DFT results

According to LDA, aluminium monoselenide [C2/m, no. 12] has an electron effective mass m* of 0.42 m_0.
According to AM05, Li2NbBiO6 [R-3, no. 148] has an electron effective mass m* of 0.76 m_0.
At the LDA+SOC level, BiSbSTe2 [R3m, no. 160] (remark: doubtful: the gap is so narrow that the bands may be inverted) shows an electron effective mass m* of 0.07 m_0.
According to PBE+D3(BJ), a two-dimensional structure of ordered W0.5Mo0.5S0.5Se1.5 [Pmn2_1, no. 31] (thickness of 4 layers) (remark: doubtful) has an electron effective mass m* of 0.74 m_0.
According to PBEsol, ordered K0.5Na2.5Sb [P3m1, no. 156] has an electron effective mass m* of 0.07 m_0.
At the PBEsol level, Sc2InAl3N6 [P31m, no. 157] shows an electron effective mass m* of 0.34 m_0.
According to vdW-DF-cx, a two-dimensional structure of ordered GeTe0.5Se0.5 [Pmc2_1, no. 26] (thickness of 4 layers) (remark: doubtful: the gap is so narrow that the bands may be inverted) has an electron effective mass m* of 0.16 m_0.
According to WC, ordered Hf0.5Ti0.5NiSn [Pmn2_1, no. 31] (remark: doubtful) has an electron effective mass m* of 0.67 m_0.
According to PBE, Cs2KScV2O8 [P3m1, no. 156] has an electron effective mass m* of 1.28 m_0.
According to PBEsol, ordered Zn0.6Cd0.4S0.8Se0.2 [Cm, no. 8] has an electron effective mass m* of 0.13 m_0.
At the r²SCAN+D3(BJ) level, ordered InSe0.5S0.5 [P-3m1, no. 164] shows an electron effective mass m* of 0.14 m_0.
According to PBEsol+D3, ordered Ge1.5Sn0.5SiN4 [Pm, no. 6] has an electron effective mass m* of 0.32 m_0.
According to rVV10, PtSe2O5 [C2/c, no. 15] has an electron effective mass m* of 1.64 m_0.
According to r2SCAN, ordered ScTa0.5Nb0.5O4 [P2, no. 3] has an electron effective mass m* of 2.08 m_0.
At the PBE+D3(BJ) level, CdZnGeO4 [Pmma] shows an electron effective mass m* of 0.16 m_0.
According to PBE+D3(BJ), Ga6TeSe5 [Cm] has an electron effective mass m* of 0.10 m_0.
According to PBE, Y2ScAlN4 [R3m] (remark: doubtful: the gap is so narrow that the bands may be inverted) has an electron effective mass m* of 0.25 m_0.
At the PBEsol level, Cd3F2Br3Cl [Fmm2] shows an electron effective mass m* of 0.28 m_0.
According to PBEsol, ZrSnGeSiO8 [Imm2, no. 44] has an electron effective mass m* of 0.31 m_0.
At the GLLB-SC level, a two-dimensional structure of 2H-gallium monosulfide (thickness of 2 layers) shows an electron effective mass m* of 0.55 m_0.
At the RPBE level, NaKHCl [I-4m2, no. 119] shows an electron effective mass m* of 0.91 m_0.
According to PBE+D3(BJ), a two-dimensional structure of SnHgSe2 [Cm, no. 8] (thickness of 2 layers) has an electron effective mass m* of 0.30 m_0.
At the optB88-vdW level, ordered In0.5Ga0.5Se0.5Te0.5 [Cm, no. 8] (remark: doubtful: the gap is so narrow that the bands may be inverted) shows an electron effective mass m* of 0.08 m_0.
According to mBJ, ordered Na0.625Li0.375F [I4/mmm, no. 139] has an electron effective mass m* of 0.72 m_0.